Compound & Space group & Case & Functional & Remark & Result \\
\hline
(437̄2) TB in hcp-Ru & - & - & r2SCAN + Landauer transport & this method missed its lab check & ASR (area-specific resistance) 0.602 fΩ m²; mean probability of electron backscattering at the interface 47.7 %; areal Landauer conductance 0.7924 ×10¹⁵ S/m² \\
aqueous half-reaction [VO(OH)2(H2O)2] + H2O + H⁺ + e⁻ ⇌ [V(OH)3(H2O)3] & - & - & r2SCAN-D4/SMD//B3LYP-D4 with 12 explicit outer waters & the method's mean absolute error on like measurements is 0.30 V & E° vs SHE -0.02 V \\
vapor-phase oxidative addition (OA) step Pt(CH₃)₂(CO) + HCl → PtH(CH₃)₂Cl(CO) & - & - & ωB97X-D3(BJ) & - & activation entropy at 298 K and 1 bar relative to the separated reactants on the singlet surface -145.4 J/(mol K); ZPE(TS) − ΣZPE(isolated reactants) for the singlet path 4.2 kJ/mol \\
model 2 of the SiO₂/Si(110) interface & - & Si atom (bonded to 3 Si at 2.36 to 2.42 Å; 0.0 Å from the defect's centre; 0.9 Å into the Si from the interface) at a Si dangling bond (backed by three Si, a centre of the Pb family) (charge -1; 0.9 Å into the Si from the interface) in a stack & r2SCAN ΔSCF on HSE06 geometries & atoms' shifts narrowly missed their lab check; one small model of the interface; the frozen core made Si's shifts 12% too large in test molecules & Si 2p core-level shift relative to the same atom in the defect-free structure -1.54 eV \\
non-crystalline TiO₂ with 4.1 surface OH groups per square nanometer & - & MoO2Cl2 adsorbed on a full inhibitor layer of 3-hexyne (bound by hexyne + H* → C6H11*; 2.7 per nm²), 1.46 nm² cell, gas at 10 Pa & transition-state theory on r2SCAN+rVV10 & not checked against measurements; one patch of a glass that a learned potential made; with estimated vibrations & log10 of the equilibrium fractional coverage by the intact molecule at 400 °C, ignoring reactions -7.7 \\
β-Si₃N₄(0001) with 6.0 NH₂/nm² and 6.0 NH/nm² & - & band of the N-H stretch of weakly hydrogen-bonded NH bonded to two Si (2 modes per cell) at the reacting site before the step N-H* + MoF6 → N-MoF5* + HF, 1.5 nm² cell & GGA-PBEsol & not checked against measurements; rough, from few k-points & total in-plane IR intensity per cell (both components added) 880 km/mol \\
N dangling bond (backed by two Si) near the interface of Si₃N₄ on Si(001) & - & 0.7 Å into the Si from interface 1 & HISS & one site in one model; shallow levels aren't counted & charge state of lowest formation energy with EF at the silicon valence band edge 1 e; stable charge state with the Fermi level at the conduction band minimum of Si -1 e \\
the aqueous cleavage of the Si-N bond of Si(NH2)2F-NHSiH3 (a cluster model of silicon nitride) by H3PO4 & - & 3 further explicit waters, etchant at 1 mol/L, associative path & ωB97M-V/SMD//B3LYP-D4 & this method missed its lab check & Gibbs energy change ΔG for forming the prereaction complex from the separated reactants at 25 °C 9.8 kJ/mol; activation free energy from the separated reactants to the first transition state (Si–O bond formation) at 25 °C 10.2 kJ/mol; G(first intermediate, adduct) − G(separated reactants) at 25 °C -35.9 kJ/mol; Gibbs free energy of TS2 (2 H transfers) relative to the separated reactants at 25 °C -15.8 kJ/mol; Gibbs free energy of the second intermediate (adduct) relative to the separated reactants at 25 °C -55.0 kJ/mol; ΔG(TS3, Si–O formation) vs. separated reactants at 25 °C -31.9 kJ/mol \\
B at the Σ9 (114)[11̄0] symmetric tilt grain boundary in bcc Mo & - & interstitial, 2.37 solute atoms per nm² & r2SCAN + Landauer transport & this method missed its lab check on pure metals' clean boundaries & change in specific resistance relative to the clean grain boundary 0.025 fΩ m²; ASR (area-specific resistance) 0.915 fΩ m²; mean probability of electron backscattering at the interface 52.9 %; areal Landauer conductance 0.5783 ×10¹⁵ S/m² \\
H-containing amorphous SiBCN (8 at.% H, simulated as Si₂₈B₂₄N₅₄C₈H₁₀) & - & reaction B-N + HF → B-F + H-N of one molecule with one B-N bond, at one 1.51 Å bond picked as typical, with the attacked B bonded to 2 N and 1 C, and the leaving N to 1 B and 2 Si at angles of 124° and 140° to the bond & PBE0-D3(BJ) on r2SCAN+rVV10 geometries & the glass is a bond-switching model; this glass's gap and easiest reactions may be those of defects; the attacked bond doesn't fully break & theoretical E_LUMO − E_HOMO at Γ for the TS cell 3.85 eV; theoretical zone-centre energy gap of the cell at the product geometry 3.88 eV \\
vapor-phase oxidative addition (OA) step RhCl(CO) + H₂ → RhH₂Cl(CO) & - & - & PW6B95-D3(BJ)//ωB97X-D3(BJ) & the same calculation in ωB97M-V missed its lab check on activation energies; spin-contaminated & H(TS) − H(separated reactants) at 298 K on the singlet (S = 0) surface 17.6 kJ/mol \\
aqueous cleavage of the P-O bond of PO(OH)2-OPO(OH)2 (a cluster model of phosphosilicate glass) by HF with H3O⁺ & - & 3 further explicit waters, etchant at 1 mol/L, its parts already together, associative path & r2SCAN-D4/SMD//B3LYP-D4 & this method missed its lab check & ΔG‡ at 25 °C (maximum rise in G from the reactants or any prior minimum) 71.4 kJ/mol; decadic logarithm of the Eyring–Polanyi rate per bond in s⁻¹ at 25 °C with the pre-formed etchant complex at 1 mol dm⁻³ 0.3 \\
bare a-InGaZnO₄ & - & surface Zn atom (bonded to 3 O, and to P of the adsorbate; 1.6 Å below the adsorbate-free surface's top heavy atom) beside intact adsorbed PH3, coverage 0.86 per nm² & PBEsol ΔSCF on r2SCAN+rVV10 geometries & its lab check passed, but had no case like this; one small patch, and a learned potential made the glass; its calibration, in a metal, may not carry over & BE(Zn 2p3/2) relative to E_vac of the surface prior to adsorption (single-line experimental calibration) 1027.59 eV \\
silicon-doped tetragonal-phase HfO₂ (P42/nmc), doping level 3.12% of cation sites & - & stress-free, one quasi-random Hf31SiO64 cell & r²SCAN & the same calculation in r2SCAN+rVV10 missed its lab check; the tetragonal cell is distorted, and is tetragonal only on average; the cell is held, and may deform if free; functionals disagree widely & εr^S (static, mean) 24.8; smallest principal static relative permittivity, strain-clamped 16.2; intermediate principal static dielectric constant at constant strain 29.0; maximum principal value of the clamped static dielectric tensor (constant strain) 29.2 \\
amorphous In-Zn oxide (In:Zn = 2:1) & - & Zn atom (bonded to 4 O; 3.89 Å from the defect) at interstitial H (charge +1; as a hydroxyl; nearest metals Zn at 2.7 Å, In at 2.7 Å, In at 2.9 Å, Zn at 3.0 Å and In at 3.2 Å) & HSE06 on r2SCAN geometries & such values missed their lab check; a learned potential made the glass & C_Q(⁶⁷Zn) -22.9 MHz \\
amorphous 4:1:1 indium-gallium-zinc oxide & - & In atom (bonded to 5 O; 3.78 Å from the defect) at an O vacancy (charge +2; the missing O was bonded to 3 In and 1 Zn; nearest metals In at 2.3 Å, In at 2.4 Å, In at 2.4 Å, Zn at 2.7 Å and Ga at 3.6 Å) & LAK on r2SCAN geometries & such values missed their lab check, which had only other elements; a learned potential made the glass; includes a lasting rearrangement of the glass & QCC C_Q for In-115 290 MHz \\
AlRh & Pm3̄m & rhodium self-interstitial (Rhᵢ) & r2SCAN + dilute-defect thermodynamics & not checked against measurements; a host atom left its site as it relaxed; may not be converged with the cell's size & low-temperature effective formation energy at exact stoichiometry 7.75 eV \\
GaSb & F4̄3m & Ti replacing Ga at the coherent twin interface with (111) twin plane, a rotation twin, charge +1 & r²SCAN & not checked against measurements & dopant segregation energy at the site closest to the fault plane, taken from the side of the polar fault with the lower dopant energy, negative values meaning segregation is favored -0.081 eV \\
one rhenium atom on a suspended hexagonal BN single layer with a four-atom nanopore centred on a missing B site, its three neighbours also missing & - & - & r2SCAN+rVV10 & not checked against measurements; the path didn't fully converge; leaving the opening costs more & trans-sheet penetration energy barrier measured from the as-landed position 0.16 eV \\
HfNi₂Si₂ & I4/mmm & r2SCAN structure & r2SCAN + spin-orbit coupling & - & mean Fermi velocity vF 5.93 ×10⁵ m/s \\
aqueous Ge-H scission on germanium (Ge(GeH₃)(OH)₂-H cluster) with F⁻ as the etching species & - & 3 further explicit waters, etchant at 1 mol/L, associative path & ωB97M-V/C-PCM//B3LYP-D4 & this method missed its lab check; the change with temperature is unreliable; ωB97M-V's barriers for Ge and SiGe are far above those from measured etch rates & log10 of the per-bond transition state theory rate in s⁻¹ at 80 °C in 1 M etchant -9.4 \\
oxygen vacancy in amorphous indium–zinc oxide (In:Zn atomic ratio 1:2) & - & 156-atom sample no. 2 & HSE & a learned potential made the glass; not checked against measurements; the RPA puts such levels lower in energy; corrected for the glass's own relaxation & depth of the thermodynamic transition level ε(+2/0) below the CBM, using the most stable site for each charge -0.37 eV \\
aqueous cleavage of the Ge-S bond of Ge(OH)3-SGeH3 (a cluster model of sulfur-passivated germanium) by acid hydrolysis with H3O⁺ & - & 3 further explicit waters, etchant at 1 mol/L, associative path & ωB97M-V/SMD//B3LYP-D4 & this method missed its lab check; probably too high, as the hydronium must stay beside the bond & ΔE‡_elec(gas) contribution to ΔG‡ (25 °C) -1.6 kJ/mol; continuum solvation correction ΔΔG_solv to the free-energy barrier at 25 °C 39.5 kJ/mol; zero-point component ΔE_ZPE of the Gibbs activation energy at 25 °C 3.5 kJ/mol; thermal correction to ΔH‡ at 25 °C (ZPE not included) -6.1 kJ/mol; contribution of the entropy of activation to ΔG‡ at 25 °C (−TΔS‡) 68.7 kJ/mol \\
clean C54-TiSi₂(001) surface & - & MoCl5 adsorbed on a full inhibitor layer of acetylacetone (enol) (bound by Hacac → C5H7O2* + H*; 2.6 per nm²), 1.57 nm² cell & r2SCAN+rVV10 & not checked against measurements; the adsorbed precursor is ionized, so this holds only at about one per cell; the slab has a lower form & molecular E_ads, negative for exothermic adsorption -2.25 eV \\
intralayer Se interstitial in free-standing monolayer Janus 2H-WSSe & - & - & HSE & the same atoms are lower as another defect; such values missed their lab check & transition level ε(2+/1+) measured from the VBM -0.03 eV; transition level ε(2+/1+) measured down from the CBM 2.27 eV; (+2/+1) charge transition level relative to the vacuum level -5.85 eV; transition level ε(1+/0) measured from the VBM 0.36 eV; transition level ε(1+/0) measured down from the CBM 1.88 eV; (+1/0) charge transition level relative to the vacuum level -5.46 eV \\
wurtzite ZnO & P63mc & vacancy of O next to a vacancy of Zn, charge +2, spin 1, about Cs symmetry, nucleus: O with 3 Zn at 1.90 to 1.91 Å, 3.38 Å from the atom with the most spin & HSE & - & ¹⁷O isotropic hyperfine coupling constant -6.79 MHz; oxygen-17 anisotropic hyperfine constant b, defined by A∥ = a + 2b -4.98 MHz; e²qQ/h for ¹⁷O 1.92 MHz; EFG asymmetry parameter η 0.06; net unpaired spin inside the atomic Voronoi polyhedron 0.067 electrons; s-orbital spin population in the atom's PAW sphere 0.002 electrons \\
Cu atom dissolved interstitially in amorphous TaC & - & relaxed from the largest voids, mean over sites & r²SCAN & a learned potential made the glass & QTAIM charge of Cu at the saddle point of the hop with the smallest migration barrier 0.13 e; volume assigned to copper by Bader partitioning at the transition state of the lowest-activation-energy hop 12.4 Å3; local magnetic moment of Cu at the transition state of the lowest-barrier jump 0.0 Bohr magnetons; nearest-neighbour distance of Cu at the saddle point of the lowest-barrier hop 2.01 Å \\
gas-phase reaction ZrF4(OH2) → ZrF4 + H2O & - & - & a collision-limit estimate on PBE0-D3(BJ) & not checked against measurements & maximum possible log10 k∞ at 200 °C, k∞ in s⁻¹ 9.1; maximum possible log10 k∞ at 300 °C, k∞ in s⁻¹ 10.3; maximum possible log10 k∞ at 400 °C, k∞ in s⁻¹ 11.1 \\
Al(CH₃CH(CH₂)CH₃)2F surface species on the (Al,Co)-terminated CoAl(110) facet & - & - & detailed balance with unit sticking on optB88-vdW//rev-vdW-DF2 & the same calculation in rev-vdW-DF2 missed its lab check on binding energies; some starts fell apart, so it may be short-lived & log10 of the rate constant for desorption in s⁻¹ at 200 °C -2.9; log10 of the rate constant for desorption in s⁻¹ at 300 °C 1.0; log10 of the rate constant for desorption in s⁻¹ at 400 °C 3.7 \\
NTa₂ & P3̄1m & aluminum hopping between interstitial positions & PBEsol on r2SCAN geometries & not checked against measurements & migration barrier within the (001) plane 1.56 eV; migration energy for three-dimensional diffusion 2.26 eV; E_sol of Al at the highest saddle point (μ_Al = E_bulk) 7.83 eV; true interstitial energy above the ground-state configuration on a host lattice site 0.11 eV; diffusion barrier between interstitial sites, excluding paths that rest on a host atom's site 1.44 eV \\
bare (111) surface of cubic bixbyite In₂O₃ & - & surface In atom (bonded to 4 O, and to Cl of the adsorbate; 0.8 Å below the adsorbate-free surface's top heavy atom) beside the adsorbed product of the step HfCl4 → HfCl3* + Cl*, coverage 0.56 per nm² & r2SCAN on r2SCAN+rVV10 geometries & the product may have lower forms & ground-state q_Bader(In) 1.88 e; Q_Bader of In (final state, incl. core-hole charge) 2.28 e \\
gas-phase ion-pair formation e⁻ + SiMe(SiH3) → SiMe⁺ + SiH3⁻ + e⁻ & - & - & ωB97M-V//ωB97X-D3(BJ) & not checked against measurements & thermochemical threshold at 0 K 7.97 eV \\